First-principles data

compound	space group	theory	remark	ΔE_mix vs. Pmmm Ti2SiGe and Pmmm Hf2SiGe [meV/atom]
HfTiSiGe	Pmmm	DFT-PBEsol	doubtful: it includes the strain energy of another functional's geometry	30.50
Ti3HfSi2Ge2	Fmmm	DFT-PBE	doubtful: the cell and its end members may not have kept one structure	15.75